Computed values

Task: estimate the r2SCAN+rVV10 result for Fe(C₃H₆O)₂(SCN)₂ (P1̄).
Answer: field gradient Vzz (N) -3.21 ×10²¹ V/m², field gradient's asymmetry (N) 0.28, quadrupole coupling size (N) 1.58 MHz, highest NQR line (N) 1.30 MHz, field gradient Vzz (Fe) 20.2 ×10²¹ V/m² and field gradient's asymmetry (Fe) 0.57

Q: What does r2SCAN meta-GGA give for AuCu3-type ThSn₃ (Pm3̄m)?
A: The field gradient Vzz (Th) is 0.00 ×10²¹ V/m², the field gradient Vzz (Sn) is 20.8 ×10²¹ V/m² and the field gradient's asymmetry (Sn) is 0.00.

Task: estimate the r2SCAN meta-GGA result for V₄AlC₂ (Cmcm).
Answer: field gradient Vzz (Al) -0.55 ×10²¹ V/m², field gradient's asymmetry (Al) 0.70, quadrupole coupling size (Al) 1.95 MHz, highest NQR line (Al) 0.543 MHz, field gradient Vzz (C) -0.39 ×10²¹ V/m² and field gradient's asymmetry (C) 0.84

Task: estimate the r2SCAN+rVV10 result for NaTlMgBr₆ (P3̄1c).
Answer: field gradient Vzz (Mg) -0.023 ×10²¹ V/m², field gradient's asymmetry (Mg) 0.00, quadrupole coupling size (Mg) 0.110 MHz, highest NQR line (Mg) 0.033 MHz, field gradient Vzz (Br) 24.5 ×10²¹ V/m² and field gradient's asymmetry (Br) 0.90